| Compound | Case | Method | net upward shift of the strontium atom 102.47 fs into the trajectory [Å] | net upward shift of the strontium atom 132.47 fs into the trajectory [Å] | net upward shift of the strontium atom 171.47 fs into the trajectory [Å] |
|---|---|---|---|---|---|
| bare tetragonal SrTiO3(001), SrO-ended | recoil ejection of Sr from the surface, kick along the outward normal to the Sr atom, which has 8 Sr-O bonds to the surface and lies 0.19 Å below the highest atom, 1.21 nm² cell at 0 K, one trajectory after a recoil of 11.77 eV | r²SCAN molecular dynamics | 3.53 | 4.02 | 4.53 |